Computed values

substitutional Cl on one Si site 4.4 Å below the Si-terminated (112) surface of tetragonal MoSi2 | RPBE on rescaled rev-vdW-DF2 geometries (remark: the same calculation in rev-vdW-DF2 missed its lab check on pure metals) | Cl_Si defect formation energy with chemical potentials fixed by gas-phase HCl minus ½ H2 for Cl and the elemental solid for Si: 4.33 eV